Crystal  Space group  System  Theory  Remark  Conduction band minimum below the vacuum level [eV]
tristrontium aluminate  No. 139  (101) surface, film 3.7 angstroms in thickness  PBEsol  -  2.22
HfZrSSe3  No. 8  nanosheet, 1L  rVV10  -  5.21
RbCl2F  No. 123  (110) surface, film 14.0 angstroms in thickness  r2SCAN  -  3.72
gallium monoselenide  -  nanosheet  PBEsol  -  3.92
BiSb3Te6  No. 6  nanosheet, 2 monolayers  r²SCAN+D3(BJ)  -  4.27
CsTlCu2Cl4  I222  (010) surface, 4.0 Å film  r2SCAN  -  2.41
Cd2Zn3Se5  R3m  (11-20) surface, 8.2 Å film  WC  -  4.05
AlSCl  -  sheet  LDA  doubtful  4.40
CdSn2O2Br2  C2/m  sheet, 2 layers  r²SCAN-L  -  3.48
ScInS3  -  La substituting for Sc in a sheet, 1 in 4  PBEsol  doubtful  4.48
Cs2Y2S3Te  No. 156  (11-20) surface, film 6.2 angstroms in thickness  r2SCAN  -  2.00
Mg2ZnS2Se  No. 36  (110) surface, film 12.0 angstroms in thickness  r²SCAN+D3(BJ)-ATM+SOC  -  3.15
CdHfF6  No. 225  (001) surface, film 4.2 angstroms in thickness  HSE06  -  4.27
FeBi2HfO6  P21/c  (010) surface, 6.0 Å film  HSE06  -  2.77
inverse perovskite Sr3GeO  No. 62  (001) surface, film 3.5 angstroms in thickness  r2SCAN  -  2.36
RhNbO4  -  (001) film, about 13 Å thick (on the ordered crystal's own axes)  TM  -  5.47
ZrS2  Fd-3m  (001) surface, 7.7 Å film  MS-B86bl  -  4.86
ordered InP0.25Sb0.75  No. 160  (11-20) surface, film 11.2 angstroms in thickness  SG4  -  3.95
dicalcium plumbide  No. 62  (100) surface, film 11.0 angstroms in thickness  r2SCAN  -  2.17
MgLa2MnO6  No. 148  (11-20) surface, film 5.5 angstroms in thickness  r2SCAN  -  4.27
Tl3Cd2I7  No. 55  (010) surface, film 7.4 angstroms in thickness  TASK  -  2.62
FrZnI3  No. 36  (110) surface, film 14.5 angstroms in thickness  HSE06  -  2.03
Mo2SSeTe2  Cm  sheet, 4 layers  LDA  doubtful  4.64
magnesium metasilicate post-perovskite  No. 63  (110) surface, film 10.3 angstroms in thickness  HSE06  -  1.96